DFT results

We ran PBEsol ΔSCF on r²SCAN+rVV10 geometries on a surface O atom (bonded to H and 3 Al; donating an H bond to S; 0.1 Å above the adsorbate-free surface's top heavy atom) beside reacted H2S (split into SH (on Al) and H (on O)) on bare α-Al2O3(1-102) (coverage 0.82 per nm²) (remark: its lab check passed, but had no case like this; other products may be lower) and found that its O 1s core-level binding energy (CLBE, from the surface's pre-adsorption vacuum level, aligned to one measured peak) is 537.49 eV and its XPS chemical shift of O 1s from the substrate component is 1.37 eV. When an O atom (bonded to C; one of 3 alike) of intact adsorbed Co(CO)3(NO) on pristine Cu(111) (at a coverage of 1.14/nm²) is calculated with r²SCAN ΔSCF on r²SCAN+rVV10 geometries (remark: its lab check passed, but had no case like this), the BE(O 1s) relative to the Fermi edge with single-line experimental calibration is 532.36 eV. When an O atom (bonded to 2 Hf at 2.11 to 2.26 Å and 2 Zr at 2.20 to 2.32 Å; 2.7 Å from the defect's centre; 3.8 Å into the orthorhombic Hf0.5Zr0.5O2 from the electrode's outer plane that the polarization points towards) at an O vacancy (4.1 Å into the orthorhombic Hf0.5Zr0.5O2 from the electrode's outer plane that the polarization points towards) in a stack of o-phase Hf0.5Zr0.5O2 with W(001) top and bottom electrodes is calculated with LAK ΔSCF on r²SCAN geometries (remark: atoms' shifts narrowly missed their lab check; one small model of the interface; the oxide's binding energies are probably too high), the O 1s CEBE (zero at E_F, scale calibrated to one measured line) is 531.09 eV. When an O atom (in C2H6InO; bonded to C and In; accepting an H bond from O) of the adsorbed product of the step O-InMe2* + H2O2 → O-InMe(OMe)* + H2O (earlier: InMe3 binds at O-H and loses Me as CH4) on hydroxylated bixbyite In2O3(111), with 3.4 bridging OH per nm² (coverage 0.56 per nm²) is calculated with r²SCAN ΔSCF on r²SCAN+rVV10 geometries (remark: its lab check passed, but had no case like this; the product may have lower forms), the O 1s core-level binding energy (CLBE, from the surface's pre-adsorption vacuum level, aligned to one measured peak) is 535.35 eV, the XPS chemical shift of O 1s from the substrate component is 1.48 eV, the initial-state O 1s chemical shift referenced to the substrate signal is 0.21 eV and the O 1s XPS shift due to final-state effects, measured from the substrate's own peak is 1.27 eV. When a surface O atom (bonded to Hf, and to W of the adsorbate; accepting an H bond from O; level with the adsorbate-free surface's top heavy atom) beside the adsorbed product of the step O-W(NtBu)2(NMe2)* + H2O → O-W(NtBu)2(OH)* + HNMe2 (earlier: W(NtBu)2(NMe2)2 binds at O-H and loses NMe2 as HNMe2) on hydroxylated monoclinic HfO2(-111) surface (2.3 terminal OH/nm², 2.3 bridging OH/nm²) (at a coverage of 0.76/nm²) is calculated with PBEsol ΔSCF on r²SCAN+rVV10 geometries (remark: its lab check passed, but had no case like this; the product may have lower forms), the O 1s core-level binding energy (CLBE, from the surface's pre-adsorption vacuum level, aligned to one measured peak) is 535.53 eV and the XPS chemical shift of O 1s from the substrate component is 0.18 eV. When a surface O atom (bonded to Si, and to Zn of the adsorbate; accepting an H bond from N; level with the adsorbate-free surface's top heavy atom) beside the adsorbed product of the step O-H* + ZnEt2 → O-ZnEt* + C2H6 on β-Si3N4(0001) with 6.0 OH and 6.0 NH per nm² (coverage 0.67 per nm²) is calculated with HSE06 ΔSCF on r²SCAN+rVV10 geometries (remark: its lab check passed, but had no case like this; the surface is metastable, as it has a lower form; the product may have lower forms), the O 1s core-level binding energy (CLBE, from the surface's pre-adsorption vacuum level, aligned to one measured peak) is 536.35 eV. We ran PBEsol ΔSCF on r²SCAN+rVV10 geometries on an O atom (in a molecule with no bond to the surface; bonded to C and Si; one of 3 alike) of intact adsorbed (3-aminopropyl)triethoxysilane on TMS-functionalized α-cristobalite SiO2(101) with 2.4 O-TMS and 2.4 OH per nm² (at a coverage of 0.61/nm²) (remark: its lab check passed, but had no case like this; one of several forms of this termination) and found that its O 1s core-level binding energy (CLBE, from the surface's pre-adsorption vacuum level, aligned to one measured peak) is 537.04 eV and its XPS chemical shift of O 1s from the substrate component is -0.18 eV. When a surface O atom (bonded to Ti, and to Ti of the adsorbate; 0.4 Å above the adsorbate-free surface's top heavy atom) beside the adsorbed product of the step O-TiCl3* + H2O → O-TiCl2(OH)* + HCl (earlier: TiCl4 binds at O-H and loses Cl as HCl) on hydroxylated anatase TiO2(001), with 4.7 terminal OH per nm² (coverage 0.78 per nm²) is calculated with PBEsol ΔSCF on r²SCAN+rVV10 geometries (remark: its lab check passed, but had no case like this; the real surface's full reconstruction is left out; the product may have lower forms), the O 1s core-level binding energy (CLBE, from the surface's pre-adsorption vacuum level, aligned to one measured peak) is 535.83 eV and the XPS chemical shift of O 1s from the substrate component is 0.14 eV. When a surface O atom (bonded to Al, and to B of the adsorbate; level with the adsorbate-free surface's top heavy atom) beside intact adsorbed BCl3 on OH/H2O-terminated AlN(0001) (3:1, one adsorbate on each top Al atom) (at a coverage of 1.00/nm²) is calculated with PBEsol ΔSCF on r²SCAN+rVV10 geometries (remark: its lab check passed, but had no case like this; the slab has an unscreened polarization field; the surface is metastable, as it has a lower form; the slab's own field lowers the top's lines by roughly 0.55 eV against the substrate's; a bond of the surface opens), the O 1s core-level binding energy (CLBE, from the surface's pre-adsorption vacuum level, aligned to one measured peak) is 535.78 eV. We ran HSE06 ΔSCF on r²SCAN+rVV10 geometries on a surface O atom (bonded to H and Ta, and to Al of the adsorbate; 0.8 Å below the adsorbate-free surface's top heavy atom) beside the adsorbed product of the step O-H* + O-AlMeCl* → (O)2AlCl* + CH4 (earlier: AlMe2Cl monomer binds at O-H and loses Me as CH4) on non-crystalline Ta2O5 carrying 4.7 OH per nm² of surface (at a coverage of 0.79/nm²) (remark: its lab check passed, but had no case like this; one small patch, and a learned potential made the glass; the surface is metastable, as it has a lower form; the product may have lower forms) and found that its O 1s core-level binding energy (CLBE, from the surface's pre-adsorption vacuum level, aligned to one measured peak) is 537.69 eV and its XPS chemical shift of O 1s from the substrate component is 2.38 eV. When a surface O atom (bonded to H and Si, and to Ti of the adsorbate; level with the adsorbate-free surface's top heavy atom) beside intact adsorbed Ti(OMe)4 on (2×1)-reconstructed Si(100) surface with one Si–OH and one Si–H per dimer, all Si–OH on the same side of the row (at a coverage of 0.85/nm²) is calculated with HSE06 ΔSCF on r²SCAN+rVV10 geometries (remark: its lab check passed, but had no case like this; the surface is metastable, as it has a lower form; at best metastable, as a reacted form is lower), the O 1s core-level binding energy (CLBE, from the surface's pre-adsorption vacuum level, aligned to one measured peak) is 536.91 eV. We ran PBEsol ΔSCF on r²SCAN+rVV10 geometries on an O atom (bonded to C; one of 3 alike) of intact adsorbed Cr(CO)6 on Ru(0001), with a quarter layer of O in hcp hollows (2×2) (coverage 0.99 per nm²) (remark: its lab check passed, but had no case like this; at best metastable, as a reacted form is lower) and found that its BE(O 1s) relative to the Fermi edge with single-line experimental calibration is 532.93 eV.